First-principles data

iron (space group Fm-3m), +4.5% equibiaxial strain in (110) by DFT-PBEsol (remark: doubtful) → strain normal to the (110) plane -1.042 %
K2HF (space group P4/mmm), +1% biaxial strain in the (110) plane by DFT-PBEsol → strain normal to the (110) plane -0.417 %